compound; symmetry; system; theory; remark; result; measured
isolated neutral K–Rh diatomic system; -; lowest-energy electronic solution found, interaction potential in units of the bare nucleus–nucleus Coulomb energy; scalar-relativistic r2SCAN; not checked against measurements; "Coulomb screening factor for atoms 1.2 Å apart 0.00425; Coulomb screening factor for atoms 1.3 Å apart 0.00286; Coulomb screening factor for atoms 1.4 Å apart 0.00187; Coulomb screening factor for atoms 1.5 Å apart 0.00116; Coulomb screening factor for atoms 1.6 Å apart 0.000674; Coulomb screening factor for atoms 1.8 Å apart 0.000149"; -
O on N's site in a stack of amorphous HfO2 between TiN(001) electrodes with 5.2 more O per nm²; -; 4.3 Å inside the electrode from interface 1, at a site bonded to 6 Ti, 8.6×10¹³ per cm²; HSE06; one site in one model; Q_Bader(O) -1.50 e; -
regular As-As bond near the Al₂O₃/As-terminated In₀.₅Ga₀.₅As(001) interface; -; 1.2 Å into the In0.5Ga0.5As from interface 1, the upper As-terminated (001) face of In0.5Ga0.5As against Al2O3, total charge 0, reaction: among the atoms of As-As + H2, a step that breaks As-As and H-H and forms As-H and As-H; r2SCAN+rVV10; "one path at one site in one model; not checked against measurements"; "initial-state energy on the reaction path, measured from the bare neutral site and isolated H₂ 0.10 eV; E_FS − E(site⁰) − E(H₂, gas) 0.44 eV"; -
Mo(C₆H₆)(CO)₃(a) → Mo(C₆H₆)(CO)₂(a) + CO(a) on the molybdenum (110) surface; -; -; r2SCAN+rVV10//rev-vdW-DF2; this method puts whole depositions too far uphill; ΔE_rxn (species adsorbed separately) -0.34 eV; -
magnesium film strained to the in-plane lattice constant of bare ZrN(100); -; -; r2SCAN+rVV10; this method missed its lab check on wetting; "incremental formation energy per atom of layer 1 vs. unstrained bulk metal (negative values indicate wetting) -0.13 eV; differential formation energy per atom of monolayer 2 (reference: unstrained bulk metal) 0.02 eV; differential formation energy per atom of monolayer 3 (reference: unstrained bulk metal) 0.02 eV; Δγ = (E_ML/sub − E_sub − N E_bulk)/A -0.19 J/m^2; first-layer binding energy per atom with respect to isolated gas-phase atoms (positive if bound) 1.94 eV"; -
amorphous InGaZnO₄ generated with a cooling rate of 3 K/ps; -; "O atom (bonded to 2 In, 1 Ga and 1 Zn; 3.14 Å from the defect) at an O vacancy (charge +2; the missing O was bonded to 3 In; nearest metals In at 1.9 Å, In at 2.3 Å, In at 2.3 Å, Ga at 3.0 Å and Ga at 3.5 Å)"; LAK on r2SCAN geometries; "such values missed their lab check; a learned potential made the glass"; ¹⁷O NMR quadrupolar coupling parameter C_Q 1.89 MHz; -
elementary step Al(Me-amd)Cl₂* → AlCl₂* + Me-amd* on the Al/Rh-terminated RhAl (110) facet; -; Me-amd: N,N'-dimethylacetamidinate; r2SCAN+rVV10//rev-vdW-DF2; this method puts whole depositions too far uphill; ΔE_rxn (species adsorbed separately) 0.27 eV; -
gas-phase dissociative ionization e⁻ + OEt → MeCHO + H⁺ + 2 e⁻; -; parent molecule: ethoxyl radical; r2SCAN-D4//ωB97X-D3(BJ); "not checked against measurements; a structure keeps a stray imaginary mode"; minimum energy thermochemically required for the reaction at 0 K 14.46 eV; -
Si; -; Cl–Sb complex (Clᵢ–Sb_Si), total spin moment of 1 μB in the +1 charge state and 0 μB in the 0 charge state, with a metastable structure in the +1 charge state; HISS; "it has rearranged away from the named sites; one charge is never the lowest (negative U); the pair isn't bound at some charges; such values missed their lab check"; "E_em for electron capture at q = +1 (vertical, if radiative) 0.57 eV; E_opt (vertical), electron photoionization to the conduction band from charge 0 0.94 eV; vertical emission energy for radiative hole capture at charge state 0 0.48 eV; Franck-Condon photoionization energy for hole release from charge +1 0.85 eV"; -
w-Al₀.₇₅Sc₀.₂₅N with 6.25% Si and 2.08% compensating vacancies on the cation sublattice; -; (0001) film, -2% biaxial strain, one Al₃₂Sc₁₂Si₃N₄₈ SQS; LDA; the same calculation in r2SCAN+rVV10 missed its lab check; "ε_xx^∞ (x ⊥ c) 5.14; out-of-plane optical dielectric constant (parallel to c) 5.41"; -
amorphous indium gallium zinc oxide (In:Ga:Zn = 5:1:3 in atomic ratio) with interstitial oxygen; -; site forming a peroxide in charge state 0, one O bonded to Zn (1.97 Å) and In (2.35 Å), the other to two In (2.11 and 2.16 Å), Fermi level at the CBM, relative to ½O₂; HSE06 (relaxed in HSE06); "a learned potential made the glass; not checked against measurements, and a related check on crystals missed; one site in one model"; "energy required to form the defect in charge state 0 1.20 eV; energy required to form the defect in charge state -1 0.75 eV; energy required to form the defect in charge state -2 0.02 eV"; -
Ni substituting for Si at the coincidence interface of Pnma NiSi(010) with Ta-terminated WC-type TaN(0001); -; one antisite atom per 1.42 nm², matched at 5:19 surface cells, rotated by 7.4°, TaN strained by 3.5% and -3%; RPBE; "the same calculation in r2SCAN missed its lab check; an idealized interface, with no sites tried inside the TaN; the conductor would break within itself first"; Rice–Wang change in the work of separation per antisite atom on the TaN fracture surface (negative if embrittling) 0.41 eV; -
CH₃NHCH₂* dissociation to CH₃NHCH* + H* at the (111) surface of copper; -; -; RPBE//rev-vdW-DF2; -; barrier height from the adsorbed reactant to the transition state 0.89 eV; -
Co/Si-terminated CoSi(100) slab with W substituted for one of its top-layer Si atoms; -; -; RPBE on rescaled rev-vdW-DF2 geometries; the same calculation in rev-vdW-DF2 missed its lab check on pure metals; segregation energy relative to the equivalent site 4.4 Å below the surface (negative if this site is favored) 0.14 eV; -
O vacancy in amorphous In–Ga–Zn–O with a cation ratio In:Ga:Zn of 2:1:2; -; realization no. 3 of the 161-atom cell; r²SCAN; "a learned potential made the glass; not checked against measurements; the RPA puts such levels lower in energy"; E_c − E(+2/0), lowest-energy site for each charge state -0.38 eV; -
sapphire (Al₂O₃); -; Ge substitutional on Al (Ge_Al), q = -1, defect density 1×10²⁰ cm⁻³, without phonon-carrier scattering; r2SCAN + T-matrix and Boltzmann transport; this method missed its lab check on dopants that give free carriers; "average defect scattering rate of 2 THz phonons from mass contrast alone 0.24 ns⁻¹; average defect scattering rate of 3 THz phonons from mass contrast alone 1.6 ns⁻¹; average defect scattering rate of 4 THz phonons from mass contrast alone 8.0 ns⁻¹; average defect scattering rate of 6 THz phonons from mass contrast alone 140 ns⁻¹; average defect scattering rate of 8 THz phonons from mass contrast alone 87 ns⁻¹; average defect scattering rate of 12 THz phonons from mass contrast alone 39 ns⁻¹"; -
amorphous In-Ga-Zn oxide (In:Ga:Zn = 2:1:1); -; O atom (bonded to 2 In and 2 Zn at 1.94 to 2.25 Å), defect-free, quenched sample 2; r2SCAN with semicore states; "such values missed their lab check; a learned potential made the glass"; ¹⁷O NMR quadrupolar coupling parameter C_Q -1.04 MHz; -
aqueous cleavage of the Si-Sb bond of SiH2(OH)-SbH2 (a cluster model of antimony-doped silicon) by water; -; direct pathway with no adduct intermediate, in pure water, 3 extra water molecules treated explicitly; DLPNO-CCSD(T)/CBS//B3LYP-D4 plus ωB97M-V/SMD solvation; "this method missed its lab check; the change with temperature is unreliable"; "common logarithm of the transition-state theory (TST) rate per bond per second in pure water at 80 °C 1.4; common logarithm of the transition-state theory (TST) rate per bond per second in pure water at 160 °C 2.2"; -
amorphous oxide of In and Zn in the atomic ratio 1:3; -; O atom (bonded to 2 In and 2 Zn at 1.96 to 2.15 Å), defect-free, melt-quenched sample 3; HSE06 on r2SCAN geometries; "such values missed their lab check; a learned potential made the glass"; ¹⁷O NMR quadrupolar coupling parameter C_Q 2.25 MHz; -
bare W(110); -; inhibitor layer of iodoethane (bound by EtI → C2H4* + I* + ½ H2), 1.48 nm² cell; r2SCAN+rVV10; "this method missed its lab check on layers' densities and losses; the first product reacted further"; maximum coverage before sites run out or added molecules gain over 1.7 eV less than the first 2.7 molecules per nm²; -
Rh; Fm3̄m, No. 225; O interstitial (Oᵢ); RPBE; "not checked against measurements; may not be converged with the cell's size"; formation energy relative to the most stable O site 0.00 eV; -
D019 Al₃Y; -; -; r²SCAN; -; "a-axis lattice constant 6.2972 Å; c-axis lattice parameter 4.5712 Å"; a = 6.276, c = 4.582 Å (Ni3Sn type, single crystal, X-ray diffraction)
the transition state of the gas-phase reaction HfCpCl3 + Si(NH2)(OSiH3)3 → Hf(NH2)CpCl2 + SiCl(OSiH3)3; -; "singlet path; second reactant: a molecular model of an amino group on oxide; surface modeled: silicon oxynitride"; ωB97X-D3(BJ); another of the model's groups binds in the highest saddle, which may lie too low; "r(Si–Cl) for the bond being formed 2.22 Å; Mayer bond order of the forming Si-Cl bond 0.77"; -
the gas-phase dissociative ionization e⁻ + TiF(OH) → Ti(OH) + F⁺ + 2 e⁻; -; -; CCSD(T)//ωB97X-D3(BJ); "not checked against measurements; a ground state's spin is unsure"; minimum energy thermochemically required for the reaction at 0 K 24.11 eV; -